Simulation summary

Q: What does PBE0-D4//rev-vdW-DF2 give for solid Mn2(C4H14NSi2)4 (C4H14NSi2 has SMILES C[SiH](C)[N-][SiH](C)C) (molecular crystal in the P1̄ structure, primitive cell of 1 formula unit) (remark: the same calculation in rev-vdW-DF2 missed its lab check on differences between like compounds; melting and decomposition are ignored; this method overstates metal-organics' vapor pressures, on average over tenfold; the crystal's bond lengths may be wrong, to judge by measurements; a very soft mode may overstate the entropy and pressure)?
A: The log10 of the vapor pressure in Pa (25 °C) is -5.6, the log10 of the vapor pressure in Pa (150 °C) is 2.0, the log10 of the vapor pressure in Pa (200 °C) is 3.9, the log10 of the vapor pressure in Pa (250 °C) is 5.5 and the sublimation temperature at a vapor pressure of 1 Torr is 425 K.

Task: estimate the rev-vdW-DF2 result for solid C15H30N3O6Sb (SMILES CCN(CC)C(=O)[O][Sb]([O]C(=O)N(CC)CC)[O]C(=O)N(CC)CC) (molecular crystal, space group R3̄, Z = 2 in the primitive cell) (remark: this method missed its lab check on differences between like compounds; melting and decomposition are ignored; this functional's sublimation energies depend on the pseudopotentials).
Answer: log10 of the vapor pressure in Pa (25 °C) -9.0, log10 of the vapor pressure in Pa (150 °C) 0.2, log10 of the vapor pressure in Pa (200 °C) 2.4, log10 of the vapor pressure in Pa (250 °C) 4.3 and sublimation temperature at a vapor pressure of 1 Torr 465 K

Task: estimate the rev-vdW-DF2 result for solid Ga2(NiPr2)2H4 (molecular crystal, space group C2/c, 2 formula units per primitive cell, hypothetical packing copied from the Al analogue) (remark: this method missed its lab check on differences between like compounds; melting and decomposition are ignored; this method overstates metal-organics' vapor pressures, on average over tenfold; a very soft mode may overstate the entropy and pressure; this functional's sublimation energies depend on the pseudopotentials).
Answer: log10 of the vapor pressure in Pa (100 °C) 0.4

Q: What does rev-vdW-DF2 give for solid Re(C6H5O)(CO)3 (C6H5O has SMILES [O-]C=C1C=CC=C1) (molecular crystal, space group P21/c, Z = 4 in the primitive cell) (remark: this method missed its lab check on differences between like compounds; melting and decomposition are ignored; this method overstates metal-organics' vapor pressures, on average over tenfold; this functional's sublimation energies depend on the pseudopotentials)?
A: The log10 of the vapor pressure in Pa (25 °C) is -1.2, the log10 of the vapor pressure in Pa (50 °C) is 0.1, the log10 of the vapor pressure in Pa (100 °C) is 2.3, the log10 of the vapor pressure in Pa (150 °C) is 4.0 and the sublimation temperature at a vapor pressure of 1 Torr is 368 K.

Q: What does rev-vdW-DF2 give for solid Fe(C10H14O2)(CO)3 (C10H14O2 has SMILES CC(=O)OC1=CC(C)(C)CC=C1) (molecular crystal, space group P1̄, Z = 2 in the primitive cell) (remark: this method missed its lab check on differences between like compounds; melting and decomposition are ignored; this method overstates metal-organics' vapor pressures, on average over tenfold; this functional's sublimation energies depend on the pseudopotentials)?
A: The log10 of the vapor pressure in Pa (25 °C) is -0.9, the log10 of the vapor pressure in Pa (75 °C) is 1.6, the log10 of the vapor pressure in Pa (125 °C) is 3.5 and the sublimation temperature at a vapor pressure of 1 Torr is 360 K.

Q: What does PBE0-D4//rev-vdW-DF2 give for solid C2H9B3Cl2N4 (SMILES CN(C)B1NB(Cl)NB(Cl)N1) (molecular crystal, space group P1̄, Z = 4 in the primitive cell) (remark: the same calculation in rev-vdW-DF2 missed its lab check on differences between like compounds; melting and decomposition are ignored; a very soft mode may overstate the entropy and pressure)?
A: The log10 of the vapor pressure in Pa (25 °C) is 0.8, the log10 of the vapor pressure in Pa (50 °C) is 2.0, the log10 of the vapor pressure in Pa (100 °C) is 3.8, the log10 of the vapor pressure in Pa (150 °C) is 5.1 and the sublimation temperature at a vapor pressure of 1 Torr is 327 K.

Task: estimate the PBE0-D4//rev-vdW-DF2 result for solid C3H9BF3P (SMILES C[P+](C)(C)[B-](F)(F)F) (molecular crystal, space group P21/m, Z = 2 in the primitive cell) (remark: the same calculation in rev-vdW-DF2 missed its lab check on differences between like compounds; melting and decomposition are ignored).
Answer: log10 of the vapor pressure in Pa (25 °C) 0.2, log10 of the vapor pressure in Pa (50 °C) 1.4, log10 of the vapor pressure in Pa (100 °C) 3.3, log10 of the vapor pressure in Pa (150 °C) 4.7 and sublimation temperature at a vapor pressure of 1 Torr 340 K

Q: What does r2SCAN-D4//rev-vdW-DF2 give for solid Mn(hfac)2(C3H6O)2 (C3H6O has SMILES CC(C)=O) (molecular crystal, space group Cc, an ordered model of a disordered crystal) (remark: the same calculation in rev-vdW-DF2 missed its lab check on differences between like compounds; melting and decomposition are ignored; this method overstates metal-organics' vapor pressures, on average over tenfold; a very soft mode may overstate the entropy and pressure)?
A: The log10 of the vapor pressure in Pa (25 °C) is -3.5, the log10 of the vapor pressure in Pa (75 °C) is 0.1, the log10 of the vapor pressure in Pa (125 °C) is 2.8, the log10 of the vapor pressure in Pa (175 °C) is 4.9 and the sublimation temperature at a vapor pressure of 1 Torr is 384 K.